MgZrAs2 in I41/amd, interstitial H
functional: r2SCAN meta-GGA
binding energy of one added H atom: -0.93 eV
volume that one added H atom takes up: 2.1 Å³
change of the cell's net moment with one H atom added: 0.00 μB

Li7Zr16N24 (lithium zirconium nitride) in Pmmm, H_i defect
functional: r2SCAN meta-GGA
binding energy of one added H atom: 1.60 eV
volume that one added H atom takes up: 2.1 Å³
change of the cell's net moment with one H atom added: 0.00 μB

Ni6IrCu intermetallic in P4/nmm, H_i defect
functional: r2SCAN meta-GGA
binding energy of one added H atom: -0.03 eV
volume that one added H atom takes up: 2.0 Å³
change of the cell's net moment with one H atom added: -0.50 μB
net moment lost on adding one H atom: 0.50 μB

ErMg8 intermetallic in P3m1, H_i defect
functional: r2SCAN meta-GGA
remark: 4f moments left out
binding energy of one added H atom: 1.06 eV
volume that one added H atom takes up: 2.7 Å³
change of the cell's net moment with one H atom added: 0.00 μB

CoRuP2 (cobalt ruthenium phosphide) in Pmc2_1, H_i defect
functional: r2SCAN meta-GGA
binding energy of one added H atom: -1.10 eV
volume that one added H atom takes up: 2.4 Å³
change of the cell's net moment with one H atom added: 0.00 μB

Sc2BiSb (scandium bismuth antimonide) in R-3m, H_i defect
functional: r2SCAN+rVV10
binding energy of one added H atom: -0.86 eV
volume that one added H atom takes up: 2.5 Å³
change of the cell's net moment with one H atom added: 0.00 μB

cubic NiP2 in Pa-3, interstitial H
functional: r2SCAN meta-GGA
binding energy of one added H atom: -0.99 eV
volume that one added H atom takes up: 6.1 Å³
change of the cell's net moment with one H atom added: 0.00 μB

Mg3BN3 in P4/mmm, interstitial H
functional: r2SCAN meta-GGA
remark: in a cell of 28 atoms, may include the filling of a band
binding energy of one added H atom: -0.79 eV

Sc11Mg4Hf5As20 in I4/m, interstitial H
functional: r2SCAN meta-GGA
binding energy of one added H atom: -1.07 eV
volume that one added H atom takes up: 2.3 Å³
change of the cell's net moment with one H atom added: 0.00 μB

Mo2ReGeSi5 in I4mm, H_i defect
functional: r2SCAN meta-GGA
remark: in a cell of 36 atoms
binding energy of one added H atom: -1.65 eV
volume that one added H atom takes up: 4.2 Å³

NiGaSi (nickel gallium silicide) in F-43m, H_i defect
functional: r2SCAN meta-GGA
remark: in a cell of 12 atoms, sensitive to the k-mesh
binding energy of one added H atom: -0.99 eV

Co12Zn3InN3 (cobalt zinc indium nitride) in P4mm, H_i defect
functional: r2SCAN meta-GGA
binding energy of one added H atom: 0.12 eV
volume that one added H atom takes up: 2.7 Å³
change of the cell's net moment with one H atom added: 0.15 μB
net moment lost on adding one H atom: -0.15 μB

Ho2InGe2 (holmium indium germanide) in P4/mbm, H_i defect
functional: r2SCAN meta-GGA
remark: 4f moments left out
binding energy of one added H atom: -0.41 eV
volume that one added H atom takes up: 3.2 Å³
change of the cell's net moment with one H atom added: 0.00 μB

ZrP2 in Pnma, interstitial H
functional: r2SCAN meta-GGA
binding energy of one added H atom: -1.18 eV
volume that one added H atom takes up: 6.9 Å³
change of the cell's net moment with one H atom added: 0.00 μB

PtSnTe (platinum tin telluride) in Pbca, H_i defect
functional: r2SCAN meta-GGA
binding energy of one added H atom: -0.84 eV
volume that one added H atom takes up: 8.0 Å³
change of the cell's net moment with one H atom added: 0.00 μB

Pd2B (palladium boride) in Pnnm, H_i defect
functional: r2SCAN meta-GGA
binding energy of one added H atom: -0.61 eV
volume that one added H atom takes up: 3.4 Å³
change of the cell's net moment with one H atom added: 0.00 μB

orthorhombic MoB, H_i defect
functional: r2SCAN meta-GGA
binding energy of one added H atom: -1.29 eV
volume that one added H atom takes up: 2.7 Å³
change of the cell's net moment with one H atom added: 0.00 μB

SrRh6As4 (strontium rhodium arsenide) in P-6m2, H_i defect
functional: DFT-LDA
binding energy of one added H atom: -0.41 eV
volume that one added H atom takes up: 3.1 Å³
change of the cell's net moment with one H atom added: 0.00 μB

Ni3Pt3GeSi2 in P-62m, H_i defect
functional: r2SCAN meta-GGA
binding energy of one added H atom: -0.80 eV
volume that one added H atom takes up: 3.8 Å³
change of the cell's net moment with one H atom added: 0.00 μB

Pd3CuAs8 (palladium copper arsenide) in R-3, H_i defect
functional: r2SCAN+rVV10
binding energy of one added H atom: -0.59 eV
volume that one added H atom takes up: 7.7 Å³
change of the cell's net moment with one H atom added: 0.00 μB

CdSc7In8Te16 in C2/m, interstitial H
functional: r2SCAN+rVV10
binding energy of one added H atom: -0.98 eV
volume that one added H atom takes up: -13.1 Å³
change of the cell's net moment with one H atom added: 0.00 μB

Sr3CaBi12 in Pm, interstitial H
functional: r2SCAN+rVV10
binding energy of one added H atom: -0.61 eV
volume that one added H atom takes up: 3.1 Å³
change of the cell's net moment with one H atom added: 0.00 μB

FeNiSi2 (iron nickel silicide) in P2_1, H_i defect
functional: r2SCAN meta-GGA
binding energy of one added H atom: -0.94 eV
volume that one added H atom takes up: 1.3 Å³
change of the cell's net moment with one H atom added: 0.00 μB

Ba6Y6RhPd24Zn8 in R3m, H_i defect
functional: r2SCAN meta-GGA
binding energy of one added H atom: 0.63 eV
volume that one added H atom takes up: -4.2 Å³
change of the cell's net moment with one H atom added: 0.00 μB

NiPd2Pt2 intermetallic in I4/mmm, H_i defect
functional: r2SCAN meta-GGA
binding energy of one added H atom: 0.06 eV
volume that one added H atom takes up: 3.6 Å³
change of the cell's net moment with one H atom added: -0.53 μB
net moment lost on adding one H atom: 0.53 μB

Sc7Hf12TiMo4N24 in C2, H_i defect
functional: r2SCAN meta-GGA
binding energy of one added H atom: -1.72 eV
volume that one added H atom takes up: 3.6 Å³
change of the cell's net moment with one H atom added: 0.00 μB

double perovskite La2MgGeO6, H_i defect
functional: r2SCAN meta-GGA
binding energy of one added H atom: -3.16 eV
volume that one added H atom takes up: 6.3 Å³
change of the cell's net moment with one H atom added: 1 μB

InTi4N3 (indium titanium nitride) in P6_3/mmc, H_i defect
functional: r2SCAN meta-GGA
binding energy of one added H atom: -0.31 eV
volume that one added H atom takes up: 2.9 Å³
change of the cell's net moment with one H atom added: 0.00 μB

WTc2Si (tungsten technetium silicide) in P4/mmm, H_i defect
functional: r2SCAN meta-GGA
binding energy of one added H atom: -0.88 eV
volume that one added H atom takes up: 1.7 Å³
change of the cell's net moment with one H atom added: 0.00 μB

Ir32ZnAl31 intermetallic in R3m, H_i defect
functional: r2SCAN meta-GGA
binding energy of one added H atom: -1.05 eV
volume that one added H atom takes up: 3.8 Å³
change of the cell's net moment with one H atom added: 0.00 μB

TiNbC2 in I41/amd, interstitial H
functional: r2SCAN meta-GGA
remark: in a cell of 16 atoms
binding energy of one added H atom: -1.42 eV
volume that one added H atom takes up: 2.9 Å³

Mg5InSb4 in Cm, interstitial H
functional: r2SCAN meta-GGA
remark: in a cell of 30 atoms
binding energy of one added H atom: -0.69 eV
volume that one added H atom takes up: 41.1 Å³